{"compound": "cubic Y2O3", "space_group": "Ia-3", "system": "Bi on Y's site, on the Y site with 6 O neighbours at a mean 2.28 Å, net spin 0 μB at charge +2 and 1 μB at charge +1", "method": "DD-r²SCAN", "remark": "one charge is never the lowest (negative U); such values missed their lab check", "FWHM at 0 K of the luminescence from electron capture by a centre of charge +2 [eV]": 0.72}
{"compound": "diamond-cubic Ge", "space_group": "Fd-3m", "system": "In on Ge's site next to a vacancy of Ge, at the measured lattice, charge -2, spin 1/2, about C2h symmetry", "method": "hybrid DFT (HSE06)", "remark": "probably depends on the cell's size; sensitive to the k-mesh", "integrated spin density summed over all Ge sites [electrons]": 1.00, "integrated spin density summed over all In sites [electrons]": 0.00}
{"compound": "α-cristobalite SiO2(101) with 4.9 F per nm²", "system": "ligand transfer F* + HBr → Br* + HF, which hands Br to a top Si atom (originally bonded to 3 O and 1 F), 1.63 nm² cell", "method": "transition-state theory on ωB97M-V//r²SCAN+rVV10", "remark": "r2SCAN+rVV10 missed its lab check on barriers", "log10 of the rate per empty site in s⁻¹ for gas-phase reactant at 1 Torr crossing the barrier at 150 °C": -18.1, "log10 of the rate per empty site in s⁻¹ for gas-phase reactant at 1 Torr crossing the barrier at 250 °C": -14.1, "log10 of the rate per empty site in s⁻¹ for gas-phase reactant at 1 Torr crossing the barrier at 350 °C": -11.4, "log10 of the rate constant (s⁻¹) from the adsorbed state at 150 °C": -11.5, "log10 of the rate constant (s⁻¹) from the adsorbed state at 250 °C": -7.2, "log10 of the rate constant (s⁻¹) from the adsorbed state at 350 °C": -4.2}
{"compound": "ZB gallium monoarsenide", "system": "V_Ga–Si_Ga complex, charge state -1, total spin 1/2, approximate point group C1", "method": "DD-PBE0 on HSE06 geometries", "integrated spin density summed over all As sites [electrons]": 0.84, "integrated spin density summed over all Ga sites [electrons]": 0.16, "integrated spin density summed over all Si sites [electrons]": 0.00}
{"compound": "bare Si(100)-p(2×2) surface with asymmetric dimers", "system": "one impact of a neutral 25 eV Ar atom, 30° off-normal incidence, trajectory 0.69 Å from an outermost Si and 1.27 Å from Si 1.4 Å beneath the top, 0 K substrate, depths referenced to the uppermost host atom, positive downward, negative above it", "method": "r²SCAN molecular dynamics", "remark": "one trajectory, not a mean", "projectile depth in the 1.2 fs snapshot [Å]": -2.94, "projectile depth in the 7.1 fs snapshot [Å]": -2.38, "projectile depth in the 13.1 fs snapshot [Å]": -1.82, "projectile depth in the 19.2 fs snapshot [Å]": -1.26, "projectile depth in the 26.3 fs snapshot [Å]": -0.70, "projectile depth in the 37.7 fs snapshot [Å]": -0.17}
{"compound": "non-crystalline In-Zn oxide of metal composition In:Zn = 1:1", "system": "O atom (bonded to 3 In and 1 Zn; to 2 In and 1 Zn without the defect; 3.73 Å from the defect) at an O vacancy holding one H (charge +1; as H on metal; the missing O was bonded to 1 In and 3 Zn; nearest metals Zn at 2.0 Å, In at 2.2 Å, Zn at 2.3 Å, In at 3.0 Å and Zn at 3.1 Å)", "method": "HSE06 on r²SCAN geometries", "remark": "such values missed their lab check; a learned potential made the glass; includes a lasting rearrangement of the glass", "¹⁷O C_Q [MHz]": 3.25}
{"compound": "monoclinic hafnium(IV) oxide", "space_group": "P21/c", "system": "point defect Os_Hf, charge -1, spin 1/2, about C1 symmetry, nucleus: O with 3 Hf at 2.13 to 2.24 Å and 1 Os at 2.21 Å, 2.21 Å from the atom with the most spin", "method": "PBEsol on HSE06 geometries", "isotropic ¹⁷O HFCC [MHz]": -6.10, "¹⁷O anisotropic hfi parameter (A∥ − a)/2 [MHz]": -2.45, "CQ(¹⁷O) [MHz]": -2.53, "Voronoi spin population of the atom [electrons]": 0.018}
{"compound": "amorphous Ta2O5 surface with OH at an areal density of 4.7 nm⁻²", "system": "surface O atom (bonded to H and 3 Ta; 2.5 Å below the adsorbate-free surface's top heavy atom) beside intact adsorbed pyridine, coverage = 0.79/nm2", "method": "r²SCAN ΔSCF on r²SCAN+rVV10 geometries", "remark": "its lab check passed, but had no case like this; one small patch, and a learned potential made the glass; the surface is metastable, as it has a lower form", "O 1s BE (vs. E_vac of the adsorbate-free surface, one-point calibration to experiment) [eV]": 536.91, "EB(O 1s) − EB(substrate O 1s) [eV]": 1.67, "ΔBE_initial(O 1s) vs. substrate peak [eV]": 0.79, "O 1s final-state shift vs. the substrate line [eV]": 0.88}
{"compound": "zero-bias junction of w-Ga0.67Sc0.33N(0001) with N-terminated ZrN(111) on both sides", "system": "8 cation layers thick, ordered alloy with zigzag minority-cation chains, rocksalt ZrN strained to match the film, abrupt interfaces, single domain, layers numbered from the interface the polarization points away from", "method": "r²SCAN+rVV10", "remark": "not checked against measurements; an electrode reconstructed", "Bader charge averaged over the cations in cation plane 1 [e]": 1.69, "Bader charge averaged over the cations in cation plane 2 [e]": 1.71, "Bader charge averaged over the cations in cation plane 3 [e]": 1.70, "Bader charge averaged over the cations in cation plane 4 [e]": 1.70, "Bader charge averaged over the cations in cation plane 5 [e]": 1.70, "Bader charge averaged over the cations in cation plane 6 [e]": 1.70}
{"compound": "a shorted capacitor of wurtzite ZnO (0001) between Ti-ended TiN(111) electrodes", "system": "8 cation planes thick, rock-salt TiN strained to fit the film, single domain, planes counted from the interface that the polarization points away from", "method": "r²SCAN+rVV10", "remark": "not checked against measurements; an interface reacted", "Bader charge averaged over the cations in cation plane 7 [e]": 1.14, "Bader charge averaged over the cations in cation plane 8 [e]": 0.26}
{"compound": "sinoite (disilicon dinitride oxide)", "system": "O_N–N_O complex, charge -1, spin 1/2, about C1 symmetry, nucleus: N with 3 Si at 1.72 to 1.75 Å, 1.75 Å from the atom with the most spin, the higher in isotropic coupling's size of 2 such", "method": "PBEsol on HSE06 geometries", "remark": "this charge is never the stable one", "a_iso(¹⁴N) [MHz]": 25.0, "¹⁴N dipolar HFCC A_dip (A∥ = A_iso + 2A_dip) [MHz]": 3.06, "¹⁴N nuclear quadrupole coupling constant [MHz]": -2.00, "Voronoi spin population of the atom [electrons]": 0.064}
{"compound": "Nb", "space_group": "Im-3m", "system": "Pd migration by the vacancy mechanism, path: the lowest for long-range travel, on Nb's site, paired with a vacancy of Nb", "method": "DFT (r2SCAN)", "remark": "an unconfirmed saddle; the same calculation in PBEsol missed its lab check", "ΔP_min, lowest principal value of the transition-state elastic dipole tensor less the orientational average of the ground-state one (P > 0 for expansion) [eV]": -5.0, "ΔP2 (ΔP1 ≤ ΔP2 ≤ ΔP3), principal values of the saddle-point elastic dipole minus the orientation-averaged ground-state dipole, positive = expansive [eV]": 4.0, "max. principal value of the migration dipole tensor, transition state minus orientational average of the ground state (> 0 for expansion) [eV]": 4.0}
{"compound": "diplatinum silicide (Pt2Si)", "space_group": "I4/mmm", "system": "freestanding 0.61 nm (112) film, thickness of 3 atomic planes", "method": "DFT (r2SCAN)", "density of states at the Fermi level [states/(eV atom)]": 0.215}
{"compound": "gaseous InC13H27O2, the monomer of In2(C5H9O2)2(C4H9)4 (C5H9O2 has SMILES [O-]CC1CCCO1, C4H9 has SMILES [CH2-]C(C)C)", "system": "from the crystal with space group P-1, 1 formula unit per primitive cell, hypothetical packing copied from the Al analogue", "method": "rev-vdW-DF2", "dipole moment magnitude [D]": 4.11, "harmonic wavenumber of the lowest-frequency vibrational mode [cm-1]": 18}
{"compound": "bare Ta(110) slab", "system": "C atom (in C5MoO5; bonded to O and Mo, and to 3 Ta of the surface; one of 3 alike) of the adsorbed product of the step Mo(CO)6 → Mo(CO)5* + CO*, coverage = 0.81/nm2", "method": "PBEsol ΔSCF on r²SCAN+rVV10 geometries", "remark": "not checked against measurements; the product may have lower forms", "C 1s core-level shift (work function of the adsorbate-free surface added) with respect to C bound to O and Mo in gaseous molybdenum hexacarbonyl [eV]": -3.87}
{"compound": "the reaction Ir(EtCp)(chd)* + O* → Ir(chd)* + cyclo[C(CH2CH3)(O)CHCHCHCH]* on Ir(211)", "system": "chd: 1,3-cyclohexadiene", "method": "optB88-vdW//rev-vdW-DF2", "remark": "this method puts whole depositions too far uphill; an adsorbate's ring lies on the surface, and has nearly left its metal", "ΔE_rxn (species adsorbed separately) [eV]": -0.48}
{"compound": "reaction Si2H6* + Cl* → SiH3SiH2* + HCl* on Ni/Si-terminated NiSi(111) precovered with 6.9 Cl per nm²", "system": "slab cell with a surface area of 1.16 nm²", "method": "rev-vdW-DF2", "remark": "this method missed its lab check on clean surfaces' barriers; the layer rearranges into a higher form than its reference, and a lower one may exist; the surface itself rearranges", "ΔE‡ from the separately adsorbed reactants [eV]": 1.17}
{"compound": "atomic sulfur on Mo(100)", "system": "sulfur coverage of 1.3 nm⁻², most stable position", "method": "rev-vdW-DF2", "largest atomic displacement in the host lattice [Å]": 0.32, "elastic energy of the host crystal [eV]": 0.28}
{"compound": "Al(CH3CH(CH2)CH3)3Cl(a) → Al(CH3CH(CH2)CH3)3(a) + Cl(a) on Al-terminated D0_23-type ZrAl3(110)", "method": "harmonic transition-state theory on r²SCAN+rVV10//rev-vdW-DF2", "remark": "the same calculation in rev-vdW-DF2 missed its lab check on barriers; a reactant or product has no intact minimum", "200 °C forward rate constant, log10(k/s⁻¹)": 7.7, "300 °C forward rate constant, log10(k/s⁻¹)": 8.7, "400 °C forward rate constant, log10(k/s⁻¹)": 9.4}
{"compound": "SiH2Cl adsorbed on the mixed cobalt/silicon-terminated (100) face of CoSi already covered with 3.4 CH2CHCH2 species per square nanometer", "system": "slab cell with a surface area of 1.17 nm²", "method": "RPBE//rev-vdW-DF2", "remark": "the same calculation in rev-vdW-DF2 missed its lab check on clean surfaces; the layer rearranges into a higher form than its reference, and a lower one may exist", "ΔE_form with SiH4, HCl and H2 gases as the energy reference [eV]": -0.54, "shift in adsorption energy vs. the clean surface (positive if weaker) [eV]": 0.85}
{"compound": "NbSi2", "space_group": "P6222", "system": "H migration by the interstitial mechanism", "method": "RPBE on rescaled r²SCAN geometries", "remark": "not checked against measurements", "migration energy Em along [001] excluding zero-point energy [eV]": 0.43, "migration energy Em along [001] including r2SCAN ZPE [eV]": 0.42}
{"compound": "gold dialuminide (AuAl2)", "space_group": "Fm-3m", "system": "Br_i migration, highest-energy transition state of 3D migration, Br with 5 Al and 2 Au neighbors, host Al off-site", "method": "DFT (r2SCAN)", "closest Br-Al contact [Å]": 2.41, "closest Br-Au contact [Å]": 2.66, "Br offset from the closest perfect-lattice Al position (a vacancy) [Å]": 1.64}
{"compound": "dissociation of adsorbed WO(C2H5)F3 into adsorbed WO(C2H4)F3 and H on W(110)", "method": "RPBE//rev-vdW-DF2", "remark": "this method puts whole depositions too far uphill", "ΔE_rxn (species adsorbed separately) [eV]": -0.76}
{"compound": "N2O adsorbed on the Ru(0001) surface with 2.5 preadsorbed acetylacetonate ligands per nm²", "system": "1.59 nm² cell, acac: acetylacetonate", "method": "optB88-vdW//rev-vdW-DF2", "remark": "the same calculation in rev-vdW-DF2 missed its lab check on clean surfaces", "binding energy to the surface (negative if bound) [eV]": -1.42}